According to r2SCAN+rVV10//rev-vdW-DF2, the Al(CH$_3$)$_2$ClI* → Al(CH$_3$)$_2$I* + Cl* step on Al-terminated D0₂₃-ZrAl$_3$(110) (remark: this method puts whole depositions too far uphill) has a ΔE$_{rxn}$ (species adsorbed separately) of -0.39 eV.
At the HSE06 level, a pair made of Hf-site Ba and the O vacancy in monoclinic hafnium(IV) oxide (3-fold Hf-coordinated O site, mean distance 2.08 Å, total magnetic moment 0 μB for q = +2 and 1 μB for q = +1) (remark: one charge is never the lowest (negative U); one vibration describes it poorly; from an extrapolated curve; such barriers missed their lab check, and real ones can be far lower) shows a height of the crossing point above the initial-state minimum in the configuration coordinate diagram, electron capture at q = +2 of 0.00 eV and a Marcus barrier height for electron trapping at the defect with charge +2 of 0.05 eV.
According to r2SCAN with HSE06 band edges, an interstitial F atom in zircon-type ZrSiO$_4$ (chemical potentials referenced to the elemental phases) (remark: a lower state may be missing; not checked against measurements) has a formation energy with the Fermi level at midgap of -0.13 eV and a ground-state defect charge for E$_F$ − E$_V$ = E$_g$/2 of -1 e.
At the rev-vdW-DF2 level, a 4-layer stack of WSi2N4 in AbBcBbA BcCaCcB CaAbAaC BcCaCcB stacking (bottom-up stacking notation, uppercase anions) (remark: not checked against measurements) shows an E$_v$ vs. top-surface vacuum level of -5.205 eV and an E$_{CBM}$ w.r.t. the vacuum above the top surface of -3.416 eV.
At the r2SCAN level, a Ga atom (bonded to 4 O at 1.83 to 1.85 Å) (the higher in coupling of 2 such) in a-In–Ga–Zn–O with cation ratio In:Ga:Zn = 1:3:2 (sample 8, generated by quenching, no defect introduced) (remark: such values missed their lab check; a learned potential made the glass) shows a C_Q(⁷¹Ga) of 21.4 MHz and an asymmetry parameter η of the electric field gradient tensor of 0.42.
At the PBEsol level, the band of the Al-C stretch of CH3 bonded to Al and Mo (mixed with the Mo-C stretch of CH3 bonded to Al and Mo; one mode per cell) at the reacting site after the step AlMe3 → AlMe2* + Me* on bare Mo(110) (1.1 nm² cell) (remark: the product may have lower forms) shows a mean length of the bonds involved in the stretch of 2.108 Å.
At the r2SCAN+rVV10 level, the reaction Si-O + HBr → Si-Br + H-O of one molecule with one Si-O bond in borophosphosilicate glass with three B and two P to 14 Si (modelled as Si28B6P4O75) (at one 1.62 Å bond picked for a low transition state, with the attacked Si bonded to 4 O, and the leaving O to 1 B and 1 Si at an angle of 123° to the bond, at the transition state) (remark: the glass is a bond-switching model; a higher saddle may lie on the way) shows a Si–O distance (attacked atom to leaving atom) of 2.26 Å, a distance between the attacked Si and the Br of the molecule of 2.28 Å, a Br–H distance (Br from the molecule, H the transferred atom) of 2.36 Å and a separation between the departing oxygen and the hydrogen being transferred of 0.97 Å.
According to RPBE at r2SCAN's lattice, a pair made of an interstitial H atom and an interstitial H atom in alpha-tin(II) oxide [No. 129] (charge 0, C4v symmetry, local vibrational mode: the highest of 3, mainly a stretch of H-H) has a wave number within the harmonic approximation of 4041 1/cm.
At the rev-vdW-DF2 level, the Langmuir–Hinshelwood step RhF$_6$* + B* → RhF$_5$* + BF* on the (111) surface of Rh precovered with 23.8 B per nm² (1.01 nm² surface supercell) (remark: this method missed its lab check on clean surfaces' barriers; the layer has a lower arrangement that the search missed; the barrier may be too high, as the path starts above the reactants' lowest state; the surface itself rearranges; the layer rearranges into a lower form than its reference; only an estimate, as no saddle converged; further bonds break past the saddle) shows a ΔΔE_TS (covered − clean, each vs. gas phase) of -2.45 eV.
At the r2SCAN level, Ar at the Mo(110)/TiN(001) coincidence interface (0.84 nm² of interface per solute atom, surface cell ratio 12:10, relative rotation 26.2°, residual TiN strain -1.9% / -4.1%) (remark: this method missed its lab check; an idealized interface, with no sites tried inside the TiN; the fracture surfaces are metastable) shows a solute-induced change in the work of separation per solute atom in the Rice-Wang model, solute on the TiN side after fracture (negative = embrittling) of -5.07 eV and a ΔW$_{sep}$ (solute on the TiN fracture surface) of -0.96 J/m².
According to LAK on r2SCAN geometries, an H atom (neighbours In at 1.74 Å (which has 4 O); nearest O at 2.68 and 2.69 Å) at an O vacancy with one H 3.7 Å away (charge -1; as H on metal; the missing O was bonded to 1 In and 2 Zn; the metals nearest to the vacant site are Zn at 1.7 Å, In at 1.8 Å, Zn at 1.8 Å, Zn at 3.0 Å and In at 3.4 Å) in indium zinc oxide (amorphous, 2 In per 1 Zn) (remark: such values missed their lab check, which had only other elements; a learned potential made the glass; it may ionize in a larger cell; metals trap two of the electrons, and in HSE06 such forms are almost never as stable as charge +1) has a ²H quadrupolar coupling constant (C_Q) of 0.062 MHz and an asymmetry parameter η of the electric field gradient tensor of 0.14.
According to LDA, Sc/P co-substituted Hf$_{0.5}$Zr$_{0.5}$O$_2$ (monoclinic, P21/c) with cation fractions of 6.25% and 6.25%, respectively (zero stress, one Hf$_{14}$Zr$_{14}$Sc$_2$P$_2$O$_{64}$ special quasirandom structure (SQS)) has an ε$_r$^S (static, mean) of 18.2, an ε$_{min}$^S (static, smallest principal value) of 15.7, a middle principal static relative permittivity at fixed strain of 18.3 and a largest principal static relative permittivity ε^S of 20.7.